Calculated properties

## low-density a-InGaZnO₄ model with ρ = 5.53 g·cm⁻³, O atom (neighbours Ga at 1.89 Å (which has 4 O), Zn at 1.99 Å (4 O), Ga at 2.10 Å (4 O), In at 2.25 Å (5 O); 2.25 Å from the defect) at an O vacancy (charge +1; the missing O was bonded to 1 In, 1 Ga and 2 Zn; nearest metals Ga at 1.8 Å, Zn at 2.0 Å, In at 2.3 Å, Zn at 2.6 Å and Ga at 3.5 Å)
HSE06 on r2SCAN geometries results
remark: a learned potential made the glass; this form is never the stable one in HSE06
s-orbital spin population in the atom's PAW sphere: 0.008 electrons
on-site p spin magnetisation within the PAW radius: 0.038 electrons